First-principles data

mBEEF predicts that the (110) tetragonal Hf4CoAg surface (space group P4/mmm, tetragonal) (8.9 Å film) (remark: doubtful: it includes the strain energy of another functional's geometry) has a surface energy γ of 1.93 J/m^2.
GGA-PBEsol predicts that the (010) orthorhombic InScN2 surface (space group Pmc21, orthorhombic) (18.3 Å film) has a surface energy γ of 1.37 J/m^2.
r²SCAN predicts that the (110) cubic TaMoNiAl surface (space group F-43m, cubic) (10.8 Å film) has a surface energy γ of 2.32 J/m^2.
TPSS gives the (001) surface of K2TiBr4I2 (space group C2/m) (6.2 Å film) (remark: doubtful: it includes the strain energy of another functional's geometry) a surface energy γ of 0.03 J/m^2.
GGA-PBEsol gives the (010) monoclinic Cs2BaCd2Se4 surface (space group C2/m, monoclinic) (6.7 Å film) a surface energy γ of 0.49 J/m^2.
r²SCAN predicts that the (101) tetragonal BaPd4Ge4 surface (space group I4/m, tetragonal) (8.3 Å film) has a surface energy γ of 0.79 J/m^2.
r²SCAN predicts that the (11-20) rhombohedral RuPt2Au surface (space group R-3m, rhombohedral) (8.3 Å film) has a surface energy γ of 2.01 J/m^2.
mBEEF predicts that the (001) surface of Ni2SnAs (space group Pmmn) (13.0 Å film) (remark: doubtful: it includes the strain energy of another functional's geometry) has a surface energy γ of 1.08 J/m^2.
BEEF-vdW gives the (100) orthorhombic InMnF3 surface (space group Ama2, orthorhombic) (6.1 Å film) (remark: not the ground state; doubtful: it includes the strain energy of another functional's geometry) a surface energy γ of 0.19 J/m^2.
SevenNet-l3i5 (machine-learned potential) gives the (100) tetragonal CaCo2P2 surface (space group P4/nmm, tetragonal) (11.5 Å film) a surface energy γ of 1.10 J/m^2.
TPSS predicts that the (110) orthorhombic GaAlSb2 surface (space group Pca21, orthorhombic) (10.6 Å film) (remark: doubtful: it includes the strain energy of another functional's geometry) has a surface energy γ of 0.65 J/m^2.
BLYP gives the (10-11) hexagonal LaV6Sn6 surface (space group P6/mmm, hexagonal) (12.7 Å film) (remark: doubtful: it includes the strain energy of another functional's geometry) a surface energy γ of 0.76 J/m^2.
r²SCAN predicts that the (10-11) rhombohedral Pd8AuSn6 surface (space group R-3, rhombohedral) (12.4 Å film) (remark: doubtful: it includes the strain energy of another functional's geometry) has a surface energy γ of 1.09 J/m^2.
GGA-PBEsol gives the (11-20) rhombohedral CdS surface (space group R3m, rhombohedral) (4.1 Å film) a surface energy γ of 0.35 J/m^2.
vdW-DF3-opt1 gives the (110) tetragonal Pd4Te surface (space group P-421c, tetragonal) (15.2 Å film) (remark: doubtful: it includes the strain energy of another functional's geometry) a surface energy γ of 0.78 J/m^2.
r²SCAN predicts that the (100) surface of Ca4Zn3In (space group I4/mmm) (13.0 Å film) has a surface energy γ of 0.75 J/m^2.
HSE gives the (11-20) rhombohedral Zr3C2 surface (space group R-3m, rhombohedral) (9.9 Å film) (remark: doubtful: it includes the strain energy of another functional's geometry) a surface energy γ of 2.72 J/m^2.
r2SCAN+rVV10 predicts that the (001) triclinic LaNiCu2 surface (space group P-1, triclinic) (18.0 Å film) has a surface energy γ of 1.46 J/m^2.
WC predicts that the (100) surface of MnFe8 (space group I4/mmm) (8.4 Å film) (remark: doubtful: it includes the strain energy of another functional's geometry) has a surface energy γ of 3.11 J/m^2.
HSE predicts that the (10-11) surface of Pt2PdIn4 (space group R-3m) (7.2 Å film) (remark: doubtful: it includes the strain energy of another functional's geometry) has a surface energy γ of 0.77 J/m^2.
PET-MAD-S 1.6 (machine-learned potential) gives the (110) cubic Bi2Pd surface (space group Fm-3m, cubic) (11.9 Å film) a surface energy γ of 0.45 J/m^2.
GGA-PBEsol predicts that the (100) surface of Fr2RbNbTe4 (space group I-42m) (13.8 Å film) (remark: doubtful: the cells may differ in a second way, such as a distortion that only some of them made, so their differences needn't come from the stated change) has a surface energy γ of 0.14 J/m^2.
GGA-PBEsol predicts that the (100) tetragonal GdCuOSe surface (space group P4/nmm, tetragonal) (7.8 Å film) has a surface energy γ of 0.90 J/m^2.
r²SCAN gives the (100) tetragonal YFeGe surface (space group I4/mmm, tetragonal) (6.0 Å film) (remark: doubtful: it includes the strain energy of another functional's geometry) a surface energy γ of 1.44 J/m^2.
PET-MAD-S 1.6 (machine-learned potential) predicts that the (11-20) rhombohedral In5P4As surface (space group R-3m, rhombohedral) (7.7 Å film) has a surface energy γ of 0.67 J/m^2.
DFT-LDA predicts that the (10-10) hexagonal Zn3Se2Te surface (space group P63mc, hexagonal) (7.1 Å film) (remark: doubtful: it includes the strain energy of another functional's geometry) has a surface energy γ of 0.45 J/m^2.
vdW-DF2 predicts that the (11-20) surface of YSeF (space group P63/mmc) (5.9 Å film) (remark: doubtful: it includes the strain energy of another functional's geometry) has a surface energy γ of 0.77 J/m^2.
MACE-MPA-0 (machine-learned potential) gives the (100) monoclinic TlAuI6 surface (space group C2/m, monoclinic) (14.7 Å film) a surface energy γ of 0.15 J/m^2.
PET-OMat-S (machine-learned potential) gives the (11-20) surface of ScInS2 (space group P63/mmc) (3.7 Å film) a surface energy γ of 0.36 J/m^2.
HSEsol gives the (10-11) rhombohedral Pt2CuIn4 surface (space group R-3m, rhombohedral) (3.7 Å film) (remark: doubtful: it includes the strain energy of another functional's geometry) a surface energy γ of 0.87 J/m^2.
HSE predicts that the (11-20) surface of UCu2As2 (space group P-3m1) (4.0 Å film) (remark: doubtful: it includes the strain energy of another functional's geometry) has a surface energy γ of 0.84 J/m^2.
r²SCAN gives the (110) surface of TlCl (space group Fm-3m) (11.2 Å film) a surface energy γ of 0.20 J/m^2.